Simulation summary

compound & space group & system & theory & remark & surface energy [J/m²] \\
\hline
Na$_2$Sr$_2$O$_6$(301) slab & I2$_1$3, no. 199 & - & DFT (r2SCAN) & may be polar & 0.71 \\
Mg2Al2Si6C7O3 & P-3m1 & (10-10) surface & r2SCAN+rVV10 & - & 3.03 \\
BaSrScWO₅N(001) slab & Imm2 & - & DFT (r2SCAN) & may be polar & 1.24 \\
Au$_3$Pt$_2$Ba(10$\bar{1}$0) slab & P6/mmm, no. 191 & - & DFT (r2SCAN) & - & 1.04 \\
Ti$_4$Fe$_3$CaO$_{12}$(110) slab & Im$\bar{3}$, no. 204 & - & DFT (r2SCAN) & - & 1.14 \\
AlOs$_4$Nb$_2$Sc(312) slab & P4/mmm, no. 123 & - & DFT (r2SCAN) & - & 3.11 \\
Ga$_2$Sc$_2$MgO$_7$(001) slab & Pm, no. 6 & - & DFT (r2SCAN) & - & 0.52 \\
ZnMg$_{15}$O$_{16}$(211) slab & Im$\bar{3}$m, no. 229 & - & r2SCAN+rVV10 & - & 3.08 \\
Ba2Pt3Ag6Cd8 & R-3m & (01-12) surface & DFT (r2SCAN) & - & 0.79 \\
CuP$_{15}$(001) slab & P2$_1$, no. 4 & - & DFT (r2SCAN) & - & 0.13 \\
TcTi(210) slab & Pm$\bar{3}$m, no. 221 & - & DFT (r2SCAN) & - & 2.82 \\
Ti$_4$NiS$_8$(100) slab & F$\bar{4}$3m, no. 216 & non-spin-polarized & DFT (r2SCAN) & - & 0.43 \\
Li4Ir3Al5 & Imm2 & (031) surface & DFT (r2SCAN) & - & 1.25 \\
YBa$_2$Na$_2$B$_3$N$_6$(311) slab & Fmmm, no. 69 & - & DFT (r2SCAN) & may be polar & 1.19 \\
GaCuTeSe(301) slab & I2$_1$2$_1$2$_1$, no. 24 & - & r2SCAN+rVV10 & - & 0.58 \\
AlCo$_3$Nb$_2$(10$\bar{1}$1) slab & P6$_3$/mmc, no. 194 & - & DFT (r2SCAN) & - & 2.63 \\
Co$_{16}$Nb$_{15}$TiGe$_{12}$Si$_4$(10$\bar{1}$1) slab & R3m, no. 160 & non-spin-polarized & DFT (r2SCAN) & - & 2.56 \\
double perovskite WCa$_3$O$_6$(101) slab & - & - & DFT (r2SCAN) & perhaps lowered by a distortion & 1.14 \\
Pd$_2$CsP$_4$(110) slab & I4/mmm, no. 139 & - & DFT (r2SCAN) & - & 0.40 \\
PtRbCs$_5$Te$_2$(610) slab & Pnma, no. 62 & - & r2SCAN+rVV10 & - & 0.30 \\
Pd2Cu3Hg2 & I4mm & (001) surface, another cut & DFT (r2SCAN) & - & 1.03 \\
BeMgSe$_2$(101) slab & I$\bar{4}$2d, no. 122 & - & r2SCAN+rVV10 & - & 0.77 \\
B2 RhLu(221) slab & - & - & DFT (r2SCAN) & - & 1.78 \\
CoTiB$_3$(131) slab & Cmcm, no. 63 & non-spin-polarized & DFT (r2SCAN) & - & 2.89 \\
NbTa$_3$Si$_2$(130) slab & Cmmm, no. 65 & - & DFT (r2SCAN) & - & 2.73 \\
Re$_2$Mo$_3$W$_3$Zr$_4$(010) slab & C2/m, no. 12 & - & DFT (r2SCAN) & - & 3.04 \\
TlBa2NbO6 & R-3 & (02-21) surface & DFT (r2SCAN) & - & 1.01 \\
Re3Co & R-3m & (01-12) surface & DFT (r2SCAN) & - & 3.25 \\
NbBiO$_4$(11$\bar{1}$) slab & P2/c, no. 13 & - & DFT (r2SCAN) & - & 0.44 \\
tetragonal AlPt$_3$(102) slab & P4/mbm, no. 127 & - & DFT (r2SCAN) & - & 2.06 \\
Th$_4$InTe$_3$(321) slab & Im$\bar{3}$m, no. 229 & - & r2SCAN+rVV10 & - & 1.11 \\
Ge$_2$TeSe(010) slab & Pmc2$_1$, no. 26 & - & r2SCAN+rVV10 & - & 0.31 \\